Simulation summary

AlGaInPSb2 (No. 4), neutral P-site vacancy, 24-atom cell | r²SCAN | calculated energy gap between occupied and unoccupied states: 0.000 eV